r2SCAN + a Boltzmann size-effect model run on intermetallic Pd2Be (space group I4/mmm, #139), (111)-oriented single crystal, current direction [1-10], completely diffuse boundary scattering at the surfaces (remark: not checked against measurements; its bulk resistivity comes from a calculation that missed its lab check) finished: resistivity at 295 K for a film thickness of 5 nm = 11.5 uOhm cm, resistivity at 295 K for a film thickness of 10 nm = 7.84 uOhm cm, resistivity at 295 K for a film thickness of 20 nm = 5.65 uOhm cm
r2SCAN + a Boltzmann size-effect model run on lanthanum nickel silicide LaNi2Si (space group R-3m, #166), (0001)-oriented single crystal, current in the (0001) plane at 90° to [11-20], completely diffuse boundary scattering at the surfaces (remark: not checked against measurements; its bulk resistivity comes from a calculation that missed its lab check) finished: resistivity at 295 K for a film thickness of 5 nm = 16.7 uOhm cm, resistivity at 295 K for a film thickness of 10 nm = 14.4 uOhm cm, resistivity at 295 K for a film thickness of 20 nm = 13.2 uOhm cm
RPBE + a Boltzmann size-effect model run on yttrium nickel silicide YNi2Si2 (space group I4/mmm, #139), single-crystalline, specularity parameter p = 0, average over crystal orientations (remark: not checked against measurements; its bulk resistivity comes from a calculation that missed its lab check) finished: resistivity at 295 K for a film thickness of 5 nm = 30.0 uOhm cm, resistivity at 295 K for a film thickness of 10 nm = 24.4 uOhm cm, resistivity at 295 K for a film thickness of 20 nm = 21.4 uOhm cm, resistivity at 295 K for a film thickness of 50 nm = 19.7 uOhm cm
r2SCAN + a Boltzmann size-effect model run on Mo3B2 (space group P4/mbm), (100) top surface, current along [001], single crystal with fully diffuse surfaces (remark: not checked against measurements; its bulk resistivity comes from a calculation that missed its lab check) finished: resistivity at 295 K for a film thickness of 5 nm = 39.8 uOhm cm, resistivity at 295 K for a film thickness of 10 nm = 33.4 uOhm cm, resistivity at 295 K for a film thickness of 20 nm = 30.2 uOhm cm
RPBE + a Boltzmann size-effect model run on PbTi2C MAX phase, single-crystalline, specularity parameter p = 0, average over crystal orientations (remark: not checked against measurements; its bulk resistivity comes from a calculation that missed its lab check) finished: resistivity at 295 K for a film thickness of 5 nm = 55.1 uOhm cm, resistivity at 295 K for a film thickness of 10 nm = 44.0 uOhm cm, resistivity at 295 K for a film thickness of 20 nm = 38.3 uOhm cm, resistivity at 295 K for a film thickness of 50 nm = 35.1 uOhm cm
RPBE + a Boltzmann size-effect model run on intermetallic Nb3Be2 (space group P4/mbm, #127), single-crystalline, specularity parameter p = 0, average over crystal orientations (remark: not checked against measurements; its bulk resistivity comes from a calculation that missed its lab check) finished: resistivity at 295 K for a film thickness of 5 nm = 52.3 uOhm cm, resistivity at 295 K for a film thickness of 10 nm = 47.2 uOhm cm, resistivity at 295 K for a film thickness of 20 nm = 44.8 uOhm cm, resistivity at 295 K for a film thickness of 50 nm = 43.5 uOhm cm
PBEsol + a Boltzmann size-effect model run on ruthenium antimonide RuSb (space group Pnma, #62), single-crystalline, specularity parameter p = 0, average over crystal orientations (remark: not checked against measurements; its bulk resistivity comes from a calculation that missed its lab check) finished: resistivity at 295 K for a film thickness of 5 nm = 86.5 uOhm cm, resistivity at 295 K for a film thickness of 10 nm = 79.3 uOhm cm, resistivity at 295 K for a film thickness of 20 nm = 75.9 uOhm cm, resistivity at 295 K for a film thickness of 50 nm = 74.0 uOhm cm
r2SCAN + a Boltzmann size-effect model run on intermetallic ScNi2In (space group Fm-3m, #225), (110)-oriented single crystal, current in the (110) plane at 90° to [1-10], completely diffuse boundary scattering at the surfaces (remark: not checked against measurements; its bulk resistivity comes from a calculation that missed its lab check) finished: resistivity at 295 K for a film thickness of 5 nm = 20.2 uOhm cm, resistivity at 295 K for a film thickness of 10 nm = 17.6 uOhm cm, resistivity at 295 K for a film thickness of 20 nm = 16.2 uOhm cm
r2SCAN + a Boltzmann size-effect model run on LiRhIn2 (space group Fm-3m), (001) top surface, current in that plane and perpendicular to [110], single crystal with fully diffuse surfaces (remark: not checked against measurements; its bulk resistivity comes from a calculation that missed its lab check) finished: resistivity at 295 K for a film thickness of 5 nm = 18.7 uOhm cm, resistivity at 295 K for a film thickness of 10 nm = 13.9 uOhm cm, resistivity at 295 K for a film thickness of 20 nm = 11.2 uOhm cm
RPBE + a Boltzmann size-effect model run on rock-salt zirconium mononitride (space group Fm-3m, #225), single-crystalline, specularity parameter p = 0, average over crystal orientations (remark: not checked against measurements; its bulk resistivity comes from a calculation that missed its lab check; the phonons aren't converged) finished: resistivity at 295 K for a film thickness of 5 nm = 20.5 uOhm cm, resistivity at 295 K for a film thickness of 10 nm = 17.0 uOhm cm, resistivity at 295 K for a film thickness of 20 nm = 15.4 uOhm cm, resistivity at 295 K for a film thickness of 50 nm = 14.4 uOhm cm
r2SCAN + a Boltzmann size-effect model run on AuCd-type PtMo, (100)-oriented single crystal, current in the (100) plane at 90° to [010], completely diffuse boundary scattering at the surfaces (remark: not checked against measurements; its bulk resistivity comes from a calculation that missed its lab check) finished: resistivity at 295 K for a film thickness of 5 nm = 51.5 uOhm cm, resistivity at 295 K for a film thickness of 10 nm = 42.5 uOhm cm, resistivity at 295 K for a film thickness of 20 nm = 37.5 uOhm cm
r2SCAN + a Boltzmann size-effect model run on Laves phase Cu3Mg2Si, (11-20)-oriented single crystal, current in the (11-20) plane at 90° to [0001], completely diffuse boundary scattering at the surfaces (remark: not checked against measurements; its bulk resistivity comes from a calculation that missed its lab check) finished: resistivity at 295 K for a film thickness of 5 nm = 31.7 uOhm cm, resistivity at 295 K for a film thickness of 10 nm = 21.3 uOhm cm, resistivity at 295 K for a film thickness of 20 nm = 15.5 uOhm cm
r2SCAN + a Boltzmann size-effect model run on FeB-type HfSi (space group Pnma), (110) top surface, current in that plane and perpendicular to [001], single crystal with fully diffuse surfaces (remark: not checked against measurements; its bulk resistivity comes from a calculation that missed its lab check) finished: resistivity at 295 K for a film thickness of 5 nm = 45.9 uOhm cm, resistivity at 295 K for a film thickness of 10 nm = 32.7 uOhm cm, resistivity at 295 K for a film thickness of 20 nm = 25.3 uOhm cm
r2SCAN + a Boltzmann size-effect model run on theta-copper dialuminide (space group I4/mcm, #140), (111)-oriented single crystal, current in the (111) plane at 90° to [10-1], completely diffuse boundary scattering at the surfaces (remark: not checked against measurements; its bulk resistivity comes from a calculation that missed its lab check) finished: resistivity at 295 K for a film thickness of 5 nm = 13.4 uOhm cm, resistivity at 295 K for a film thickness of 10 nm = 9.55 uOhm cm, resistivity at 295 K for a film thickness of 20 nm = 7.49 uOhm cm
PBEsol + a Boltzmann size-effect model run on orthorhombic rhodium silicide, single-crystalline, specularity parameter p = 0, average over crystal orientations (remark: not checked against measurements; its bulk resistivity comes from a calculation that missed its lab check) finished: resistivity at 295 K for a film thickness of 5 nm = 186 uOhm cm, resistivity at 295 K for a film thickness of 10 nm = 152 uOhm cm, resistivity at 295 K for a film thickness of 20 nm = 136 uOhm cm, resistivity at 295 K for a film thickness of 50 nm = 126 uOhm cm
r2SCAN + a Boltzmann size-effect model run on CsCl-type CuSc, (110)-oriented single crystal, current in the (110) plane at 90° to [001], completely diffuse boundary scattering at the surfaces (remark: not checked against measurements; its bulk resistivity comes from a calculation that missed its lab check) finished: resistivity at 295 K for a film thickness of 5 nm = 35.7 uOhm cm, resistivity at 295 K for a film thickness of 10 nm = 28.7 uOhm cm, resistivity at 295 K for a film thickness of 20 nm = 25.4 uOhm cm
r2SCAN + a Boltzmann size-effect model run on epsilon-Cu3Sn (space group Pmmn), averaged over orientations, single crystal with fully diffuse surfaces, with the a axis shorter than b (remark: not checked against measurements; its bulk resistivity comes from a calculation that missed its lab check) finished: resistivity at 295 K for a film thickness of 5 nm = 15.1 uOhm cm, resistivity at 295 K for a film thickness of 10 nm = 10.8 uOhm cm, resistivity at 295 K for a film thickness of 20 nm = 8.48 uOhm cm, resistivity at 295 K for a film thickness of 50 nm = 7.02 uOhm cm
r2SCAN + a Boltzmann size-effect model run on intermetallic Ti2Rh (space group I4/mmm, #139), (001)-oriented single crystal, current direction [100], completely diffuse boundary scattering at the surfaces (remark: not checked against measurements; its bulk resistivity comes from a calculation that missed its lab check) finished: resistivity at 295 K for a film thickness of 5 nm = 17.8 uOhm cm, resistivity at 295 K for a film thickness of 10 nm = 13.3 uOhm cm, resistivity at 295 K for a film thickness of 20 nm = 10.7 uOhm cm
r2SCAN + a Boltzmann size-effect model run on A15 trimolybdenum silicide, (110)-oriented single crystal, current in the (110) plane at 90° to [001], completely diffuse boundary scattering at the surfaces (remark: not checked against measurements; its bulk resistivity comes from a calculation that missed its lab check) finished: resistivity at 295 K for a film thickness of 5 nm = 20.2 uOhm cm, resistivity at 295 K for a film thickness of 10 nm = 16.7 uOhm cm, resistivity at 295 K for a film thickness of 20 nm = 14.8 uOhm cm